Computed values

crystal; symmetry; system; functional; net Bader charge on O in the ground state [e]; O Bader charge variation ΔQ with respect to the perfect lattice [e]
alpha-quartz SiO2; P3221, No. 154; pair made of the O self-interstitial and the O self-interstitial (O_{i}–O_{i}), charge -2, atom: O with 1 O at 1.48 Å and 1 Si at 1.76 Å, part of the defect; DFT (r2SCAN); -0.83; 0.79